hydroxylated α-cristobalite SiO2(101) (single silanols, 4.9 OH/nm²), reaction O-Ti(OtBu)3* + H2O → O-Ti(OH)(OtBu)2* + tBuOH (co-reactant's ligand exchange; following O-H* + Ti(OtBu)4 → O-Ti(OtBu)3* + tBuOH; the grafted Ti is bonded to one O of the surface), 1.63 nm² cell | r2SCAN+rVV10 | product bond length r(Ti–O) for the newly formed bond 1.82 angstrom | product bond length r(H–O) for the newly formed bond 0.98 angstrom
Si(111), with one OH on each top Si atom, reaction O-H* + Ti(NMe2)4 → O-Ti(NMe2)3* + HNMe2 (first ligand exchange), 1.15 nm² cell | r2SCAN+rVV10 | product bond length r(Ti–O) for the newly formed bond 1.86 angstrom